Calculated properties

r2SCAN predicts that ordered LaErMgIn0.5Al0.5 (No. 42) has a bulk modulus B of 47 GPa.

G0W0@r2SCAN gives SrLiP (No. 194) (start: r²SCAN) a smallest direct energy gap from single-shot GW with r²SCAN orbitals and eigenvalues of 2.60 eV and a lowest direct bandgap relative to the fundamental bandgap (one-shot GW from r2SCAN) of 0.06 eV.

r2SCAN+rVV10 gives WNi2O5 (No. 2) an E_f of -1.8 eV per atom.

r2SCAN predicts that Ga4O5 (No. 4) has an E_f of -1.9 eV per atom.

r2SCAN predicts that MgTb2S4 (No. 227) (remark: 4f moments left out) has a magnetic moment of 0.0 Bohr magnetons per atom.

r2SCAN+U gives W2HfO5 (No. 63) an E_f of -2.3 eV per atom.

r2SCAN gives FeMgY4 (No. 216) a magnetic moment of 0.0 Bohr magnetons per atom.

PBEsol predicts that GaVTi (No. 194) has a magnetic moment of 0.0 Bohr magnetons per atom.

r2SCAN predicts that wurtzite magnesium sulfide (No. 186) has a ρ of 2.06 g cm⁻³ and an E_coh per atom of 3.99 eV per atom. As measured, MgS (Fm-3m) has a density of 2.68 g/cm³ (pycnometry) and a cohesive energy of 185 kcal/mol (six-coordinate structure).

r2SCAN gives Cu3Ir18Ta19 (No. 123) a ρ of 18.91 g cm⁻³, a formation energy with respect to competing phases of 25 meV atom⁻¹, an E_coh per atom of 7.85 eV per atom and an electronic DOS g(E_F) of 0.67 per eV per atom.

r2SCAN predicts that Al2B5 (No. 12) has a ρ of 2.92 g cm⁻³, a formation energy with respect to competing phases of 24 meV atom⁻¹, an E_coh per atom of 5.49 eV per atom and an electronic DOS g(E_F) of 0.14 per eV per atom.

r2SCAN+rVV10 predicts that Mn2ZnSiS5 (No. 20) has a ρ of 3.18 g cm⁻³, a formation energy with respect to competing phases of 28 meV atom⁻¹ and an E_coh per atom of 4.15 eV per atom.

r2SCAN predicts that In3Ti4B2 (No. 12) has a ρ of 6.44 g cm⁻³, a formation energy with respect to competing phases of 53 meV atom⁻¹, an E_coh per atom of 4.76 eV per atom and an electronic DOS g(E_F) of 0.36 per eV per atom.

r2SCAN+rVV10 gives LaYTe3 (C2/c) (no spin) a ρ of 5.34 g cm⁻³ and an E_coh per atom of 4.92 eV per atom.

r2SCAN gives Zr2GaScLiN5 (No. 156) an average volume per atom of 12 A^3/atom.

r2SCAN+U predicts that WMn2NiO6 (No. 146) has a ρ of 6.67 g cm⁻³ and a formation energy with respect to competing phases of 40 meV atom⁻¹.